Calculated properties

Formula; Space group; Case; Theory; Remark; Result
vapor-phase HF addition to RuO4 producing RuO3(OH)F; -; -; transition-state theory with Eckart tunneling on CCSD(T)//ωB97X-D3(BJ); "not checked against measurements; may be far slower at low pressure; its basis overbinds saddles with such heavy atoms, so the barrier is probably too low"; "log10 of the rate constant in cm³ molecule⁻¹ s⁻¹ (100 °C, high-pressure limit) -27.8; log10 of the rate constant in cm³ molecule⁻¹ s⁻¹ (200 °C, high-pressure limit) -24.6; log10 of the rate constant in cm³ molecule⁻¹ s⁻¹ (300 °C, high-pressure limit) -22.5; log10 of the rate constant in cm³ molecule⁻¹ s⁻¹ (400 °C, high-pressure limit) -20.9"
monoclinic hafnium oxide; P21/c; Cr(Hf), charge state -1, 3 unpaired electrons; HSE06 (partly with r2SCAN force constants) + T-matrix; "not checked against measurements; the defect's scattering is probably a little low; a charged defect's resonance can depend on the cell's size; leaves out scattering by the defect's spin or reorientation; the host's anharmonic force constants fit less well than usual"; lowest resonant phonon-scattering frequency (sharp or broad, from the scattering phase shifts) 4.5 THz
a-InGaO (In:Ga = 1:2); -; "In atom (bonded to 6 O; 2.71 Å from the defect) at interstitial H (charge -1; as a hydroxyl; nearest metals Ga at 2.5 Å, In at 2.7 Å, Ga at 2.8 Å, Ga at 3.0 Å and In at 3.1 Å)"; DFT-r2SCAN; "not checked against measurements; a learned potential made the glass; metals trap two of the electrons, and in HSE06 such forms are almost never as stable as charge +1; without the cell's charged background, about 0.2 eV higher per unit of positive charge; with the core hole its sign may differ"; "initial-state In 1s binding-energy shift (relative to its element's mean in the defect-free film) -0.41 eV; initial-state In 1s binding-energy shift (relative to the same atom without the defect) -0.06 eV"
gas-phase reaction HfCp2Cl2 + Si(NH2)4 → Hf(NHSi(NH2)3)Cp2Cl + HCl; -; "second reactant: a molecular model of an amino group; surface modeled: silicon nitride"; ωB97X-D3(BJ); -; "Hf-Cl distance (reacting bond in the first reactant) 2.41 Å; Hf-Cl Mayer bond order (reacting bond in the first reactant) 1.03; Hirshfeld charge on the Hf in the first reactant 0.51 e; H-N distance (reacting bond in the second reactant) 1.01 Å; H-N Mayer bond order (reacting bond in the second reactant) 0.95"
2×1-reconstructed Si(001) with all other surface sites terminated by Cl; -; reaction Si3H8(g) → Si3H7* + H* (dissociative adsorption) at the two atoms of one dimer (bare Si and bare Si), 2.36 nm² supercell; transition-state theory on rev-vdW-DF2//r2SCAN+rVV10; r2SCAN+rVV10 missed its lab check on barriers; "log10 of the rate of crossing the barrier in s⁻¹ (from the gas at 1 Torr, per free site, 400 °C) 3.2; log10 of the rate of crossing the barrier in s⁻¹ (from the gas at 1 Torr, per free site, 600 °C) 2.5; log10 of the rate of crossing the barrier in s⁻¹ (from the gas at 1 Torr, per free site, 800 °C) 2.2; log10 of the rate of crossing the barrier in s⁻¹ (from the gas at 1 Torr, per free site, 1000 °C) 2.0; log10 of the rate constant of crossing the barrier in s⁻¹ (from the adsorbed state, 400 °C) 10.2; log10 of the rate constant of crossing the barrier in s⁻¹ (from the adsorbed state, 600 °C) 10.6"
short-circuited capacitor of tetragonal P4mm PbZr0.5Ti0.5O3(001) with Ni-terminated NiAl(001) electrodes; -; 17 cation planes thick, ending in PbO, ordered alloy, CsCl-type NiAl strained to fit the film, abrupt single-domain model, planes counted from the interface that the polarization points away from; r2SCAN+rVV10; not checked against measurements; "mean cation Bader charge in cation plane 13 1.40 e; mean cation Bader charge in cation plane 14 2.46 e; mean cation Bader charge in cation plane 15 1.40 e; mean cation Bader charge in cation plane 16 2.45 e; mean cation Bader charge in cation plane 17 0.93 e"
dimerized Ge(100) (2×1) fully covered by OH/H pairs, one per dimer, with the OH groups in line along one side of the row; -; "Zr atom (in C6H18N3Zr; bonded to 3 N, and to O of the surface) of the adsorbed product of the step O-H* + Zr(NMe2)4 → O-Zr(NMe2)3* + HNMe2, coverage 0.78 × 10¹⁴ cm⁻²"; r2SCAN ΔSCF on r2SCAN+rVV10 geometries; "not checked against measurements; the product may have lower forms; less sure for a transition metal in a compound"; "core-level Zr 3d5/2 binding-energy shift (relative to Zr bonded to 4 N in gaseous Zr(NMe2)4) -0.14 eV; initial-state part of the Zr 3d5/2 shift (relative to Zr bonded to 4 N in gaseous Zr(NMe2)4) 0.89 eV; final-state (screening) part of the Zr 3d5/2 shift (relative to Zr bonded to 4 N in gaseous Zr(NMe2)4) -1.03 eV"
h-BN; P63/mmc; B on N's site next to B on N's site, at the measured lattice, charge -1, spin 1/2, about Cs symmetry, nucleus: N with 3 B at 1.38 to 1.43 Å, 2.53 Å from the atom with the most spin; DFT-HSE06; -; "isotropic ¹⁴N hyperfine coupling a -1.39 MHz; axial ¹⁴N hyperfine coupling b (A∥ = a + 2b) -0.35 MHz; quadrupole coupling eQVzz/h of ¹⁴N 0.95 MHz; field-gradient asymmetry η 0.56; net spin on the atom (in its Voronoi cell) -0.003 electrons; net s spin on the atom (in its PAW sphere) -0.001 electrons"
solid PdCl2; Pnnm; etch reaction PdCl2(s) + 2 Hhfac(g) → Pd(hfac)2(g) + 2 HCl(g); HSE06-D3(BJ)//r2SCAN+rVV10; only r2SCAN+rVV10 has a lab check's verdict; overall reaction energy per atom removed 1.70 eV
beta-silicon carbide; -; Ag(Si), 3C polytype, charge +1, spin 1, about C3v symmetry, nucleus: C with 3 Si at 1.88 Å and 1 Ag at 2.13 Å, 3.45 Å from the atom with the most spin; r2SCAN on HSE06 geometries; -; net spin on the atom (in its Voronoi cell) 0.000 electrons
heavily iodine-doped β-Ga2O3 (C2/m) with dopants occupying 5.56% of the oxygen sites (3.2×10²¹ atoms/cm³); -; periodic array of neutral dopants, site next to 3 Ga (1 tetrahedral), undoped r2SCAN lattice, no SOC; HSE06 on r2SCAN geometries; "not checked against measurements; the mass is rough, as the band is strongly mixed"; band velocity relative to the undoped band's (corrected for the array's band folding, at the Fermi surface) 0.95
wurtzite aluminum nitride; P63mc; Be(Al)-Mg(Al) complex, charge -1, spin 1/2, about Cs symmetry, nucleus: N with 4 Al at 1.88 to 1.90 Å, 2.92 Å from the atom with the most spin, mean of 2 alike; PBEsol on HSE06 geometries; -; "isotropic ¹⁴N hyperfine coupling a 0.99 MHz; axial ¹⁴N hyperfine coupling b (A∥ = a + 2b) 1.97 MHz; net spin on the atom (in its Voronoi cell) 0.036 electrons"
SiO2-covered 4H-SiC(1-100); -; "C vacancy (charge 0; 5.6 Å into the 4H-SiC from the interface; nearest its centre are Si at 1.8 Å, Si at 1.8 Å and Si at 1.8 Å) in a stack"; PBEsol on HSE06 geometries; "atoms' shifts narrowly missed their lab check; one small model of the interface"; "initial-state C 1s binding-energy shift caused by the defect (mean over 2 atoms 3.0 Å from the defect's centre) 0.18 eV; initial-state C 1s binding-energy shift caused by the defect (one atom 3.1 Å from the defect's centre, the 3rd highest in value of 3 sorts there) -0.14 eV; initial-state C 1s binding-energy shift caused by the defect (mean over 3 atoms 3.1 Å from the defect's centre, the 2nd highest in value of 3 sorts there) -0.03 eV; initial-state C 1s binding-energy shift caused by the defect (one atom 3.1 Å from the defect's centre, the highest in value of 3 sorts there) 0.05 eV; initial-state C 1s binding-energy shift caused by the defect (mean over 2 atoms 3.2 Å from the defect's centre) -0.14 eV; initial-state Si 2p binding-energy shift caused by the defect (one atom 3.5 Å from the defect's centre) -0.05 eV"
the gas-phase silylation Rh(EtCp)(cod) + SiH4 → Rh(SiH3)(cod) + EtCpH; -; EtCpH: 1-ethylcyclopentadiene, cod: 1,5-cyclooctadiene; PW6B95-D3(BJ)//ωB97X-D3(BJ); not checked against measurements; reaction enthalpy at 298 K 172.2 kJ/mol
amorphous Ga2O3 (a-Ga2O3); -; "O atom (bonded to 3 Ga; 2.65 Å from the defect) (the higher in coupling of 2 such) at an O vacancy holding one H (charge +1; as H on metal; the missing O was bonded to 3 Ga; nearest metals Ga at 1.9 Å, Ga at 1.9 Å, Ga at 2.2 Å, Ga at 3.2 Å and Ga at 3.4 Å)"; LAK on r2SCAN geometries; "such values missed their lab check; a learned potential made the glass"; quadrupole coupling C_Q of ¹⁷O 6.91 MHz
Mo(CH2CHCHCH2)3 adsorbed on NH-precovered Mo(110) with 9.1 NH per nm²; -; surface cell area 1.75 nm²; r2SCAN+rVV10//rev-vdW-DF2; "the same calculation in rev-vdW-DF2 missed its lab check on clean surfaces; an adsorbed state may be short-lived; the layer has a lower arrangement that the search missed; the clean surface was searched harder than the layer; it binds differently on the clean surface"; change in adsorption energy from the clean surface (positive if weaker) 5.63 eV
dissociation of adsorbed SiHCl3 into adsorbed SiCl3 and adsorbed H on the Si-terminated (011) surface of IrSi (b < a < c setting) precovered with 7.6 Cl per nm²; -; surface cell area 1.57 nm²; harmonic transition-state theory on RPBE//rev-vdW-DF2; "the layer rearranges into a higher form than its reference, and a lower one may exist; may be too fast, as any rise to the separated fragments isn't counted"; log10 of the reaction probability per collision from the gas (300 °C, if the layer doesn't block it) -30.9
α-cristobalite SiO2(101) with 4.9 single silanols per nm²; -; "reaction Ga-O-H* + SiMe3(NMe2) → Ga-O-SiMe3* + HNMe2 (next cycle's ligand exchange; following O-H* + GaMe3 → O-GaMe2* + CH4 and then O-GaMe2* + H2O → O-GaMe(OH)* + CH4 and then O-GaMe(OH)* + H2O → O-Ga(OH)2* + CH4; the grafted Ga is bonded to one O and one OH of the surface), 1.63 nm² cell"; HSE06-D3(BJ)//r2SCAN+rVV10; the starting surface has a lower form; "theoretical gap of the thin slab with its surface states (before the step) 7.13 eV; highest occupied level of the slab (before the step, relative to vacuum) -8.66 eV; lowest unoccupied level of the slab (before the step, relative to vacuum) -1.53 eV; theoretical gap of the thin slab with its surface states (after the step, with any gaseous product gone) 6.32 eV; highest occupied level of the slab (after the step, with any gaseous product gone, relative to vacuum) -7.68 eV; lowest unoccupied level of the slab (after the step, with any gaseous product gone, relative to vacuum) -1.36 eV"
Al vacancy in the near-interface region of SiO2 on polar-face Al0.25Ga0.75N; -; 0.6 Å into the Al0.25Ga0.75N from interface 1, the metal face, (0001), of Al0.25Ga0.75N against SiO2, at a site bonded to 3 N + 1 O; TASK; "one site in one model; includes a wider rearrangement of the stack; the same calculation in HSE06 missed its lab check"; transition level above valence band of Al0.25Ga0.75N (+2/-1) 1.08 eV
reaction Ir(Me-amd)(CO)2* → Ir(CO)2* + Me-amd* on Ir(111) precovered with 6.2 CH3 per nm²; -; 1.61 nm² cell, Me-amd: N,N'-dimethylacetamidinate; r2SCAN+rVV10//rev-vdW-DF2; "the same calculation in rev-vdW-DF2 missed its lab check on clean surfaces' barriers; a lower path may have been missed; the saddle is mainly another motion than the bond's breaking"; "activation barrier from the adsorbed reactant 1.01 eV; energy of the transition state relative to the gas-phase reactant -1.38 eV"
amorphous In-Ga oxide (In:Ga = 3:1); -; "O atom (neighbours Ga at 1.89 Å (which has 4 O), Ga at 1.97 Å (4 O), In at 2.23 Å (6 O), In at 2.43 Å (5 O); 3.97 Å from the defect) at an O vacancy (charge +2; the missing O was bonded to 2 In and 2 Ga; nearest metals Ga at 2.0 Å, Ga at 2.1 Å, In at 2.6 Å, In at 2.7 Å and In at 3.6 Å), 1 eV broadening, energy scale calibrated to ZnO's measured peak"; r2SCAN with a full core hole; "not checked against measurements; a learned potential made the glass"; "peak cross-section of the O K-edge absorption (1st of 2 peaks) 1.37 Mb; peak cross-section of the O K-edge absorption (2nd of 2 peaks) 0.67 Mb"
a-GaZnO (Ga:Zn = 2:1); -; "Ga atom (neighbours O at 1.81, 1.88, 1.88 and 1.89 Å; nearest metal Ga at 2.88 Å; 2.05 Å from the defect) at an O vacancy (charge +1; the missing O was bonded to 2 Ga and 2 Zn; nearest metals Zn at 1.8 Å, Zn at 1.8 Å, Ga at 2.1 Å, Ga at 2.4 Å and Ga at 3.5 Å)"; HSE06 on r2SCAN geometries; "a learned potential made the glass; this form is never the stable one in HSE06"; "net s spin on the atom (in its PAW sphere) 0.003 electrons; net p spin on the atom (in its PAW sphere) 0.002 electrons; net d spin on the atom (in its PAW sphere) 0.005 electrons"
TiN(111) capped by a complete O layer occupying the sites the next N layer would take, one O in three bearing H; -; band of the antisymmetric Ti-O stretch of O bonded to Si and three Ti (2 modes per cell) at the reacting site after the step O-H* + SiMe3(NMe2) → O-SiMe3* + HNMe2, cell area 0.9 nm²; r2SCAN+rVV10; "such values missed their lab check in r2SCAN+rVV10; an idealized termination; the product may have lower forms; less sure, as it couples to atoms that were held"; "harmonic wavenumber (intensity-weighted mean) 395 cm-1; harmonic wavenumber with D in place of H 381 cm-1"
amorphous In-Ga-Zn-O (In:Ga:Zn = 1:4:1); -; "In atom (bonded to 5 O; 3.87 Å from the defect) at an O vacancy (charge 0; the missing O was bonded to 3 Ga; nearest metals Ga at 1.4 Å, Ga at 1.7 Å, Ga at 2.4 Å, Ga at 3.5 Å and In at 3.6 Å)"; HSE06 on r2SCAN geometries; "such values missed their lab check, which had only other elements; a learned potential made the glass"; quadrupole coupling C_Q of ¹¹⁵In 128 MHz
zinc-blende GeSi; F-43m; Li on Ge's site, with the pure elements as reservoirs; DFT-HSE06; "not converged with the cell's size; not checked against measurements"; formation energy with Fermi level at valence band top (charge 0) 3.17 eV
tetragonal (P42/nmc) Hf0.5Zr0.5O2 co-doped with 3.12 at.% Al and 3.12 at.% P (cation basis); -; zero external stress, random alloy modelled by one Hf15Zr15AlPO64 SQS; r2SCAN+rVV10; the tetragonal cell is distorted, and is tetragonal only on average; "effective coordination number of Al 4.8; mean bond length of Al 1.892 Å; effective coordination number of Hf 6.3; mean bond length of Hf 2.122 Å; effective coordination number of Zr 6.6; mean bond length of Zr 2.141 Å"
MgO; Fm-3m; Li on Mg's site next to Sc on Mg's site, charge +1, spin 1/2, about Cs symmetry, nucleus: O with 1 Sc at 2.06 Å, 4 Mg at 2.09 to 2.14 Å and 1 Li at 2.22 Å, 3.01 Å from the atom with the most spin, mean of 2 alike; r2SCAN on HSE06 geometries; "HSE06, which gave the structure, may spread the hole too far; in a test radical the isotropic part was over 25% off the all-electron value"; "isotropic ¹⁷O hyperfine coupling a -1.69 MHz; axial ¹⁷O hyperfine coupling b (A∥ = a + 2b) -3.33 MHz"
molybdenite (molybdenum disulfide); P63/mmc; Mn(Mo); DFT-HSE06; "less sure for a partly filled d or f shell; this method missed its lab check"; transition level below conduction band (0/-1) 0.68 eV
ruthenium (Ru); P63/mmc; decohesion at a (0001) layer of cobalt atoms substituting for ruthenium, cobalt sheet concentration 7.9/nm², equivalent to 1 in every 2 primitive planar cells, neutral supercell, split at an interlayer distance of 2.13 Å and then relaxed, Co on the exposed face; DFT-r2SCAN; -; "Bader charge of Co 0.17 e; shortest Co-Ru distance 2.539 Å; height of Co above the outermost host atom -0.01 Å; magnetic moment of Co 1.94 μB"
ditungsten carbide (W2C); P-31m; Cl at a vacancy trap on the C sublattice, lowest-energy C site; RPBE on rescaled r2SCAN geometries; "not checked against measurements; includes the vacancy's move to another kind of site"; "log10 of the vacancies per host atom needed to trap half of the Cl (100 °C) -12.6; log10 of the vacancies per host atom needed to trap half of the Cl (400 °C) -7.4; log10 of the vacancies per host atom needed to trap half of the Cl (800 °C) -4.9"
clean hexagonal La2O3(0001); -; "etch step *OH + *OH → *O + H2O(g) (H2O forming from OH and a neighbouring OH; once the site has reacted with 2 HF), 1.20 nm² surface cell"; r2SCAN+rVV10; the initial surface may have a lower form; "highest occupied level of the slab (before the step, relative to vacuum) -5.51 eV; lowest unoccupied level of the slab (before the step, relative to vacuum) -1.32 eV"
alpha-quartz GeO2; P3121; F on O's site next to Y on Ge's site, charge -1, spin 1/2, about C1 symmetry, nucleus: O with 2 Ge at 1.74 to 1.77 Å, 1.77 Å from the atom with the most spin; DFT-HSE06; this charge is never the stable one; "principal ¹⁷O hyperfine value (smallest in size) -21.6 MHz; principal ¹⁷O hyperfine value (middle in size) -22.5 MHz; principal ¹⁷O hyperfine value (largest in size) -55.1 MHz; core-polarization part of the isotropic ¹⁷O hyperfine coupling 8.45 MHz"